Computed values

[r²SCAN] triclinic Ga3 Sr3 Zn8 [P-1, No. 2], Va_{Ga}⁰ (5-fold site), calculated in a cell of 28 atoms: mean outward relaxation of the nearest neighbours around the defect = 0.143 Å, largest host-atom relaxation distance = 0.498 Å
[GGA-PBEsol] Fe3Co4PdB8 [P1]: mass density = 7.835 g/cm^3, mean distance to the closest neighbouring atom = 1.949 Å, a = 3.939 Å, unit-cell parameter b = 5.224 Å, c lattice constant = 6.141 Å, Pd–neighbour distance averaged over the 7 closest atoms = 2.207 Å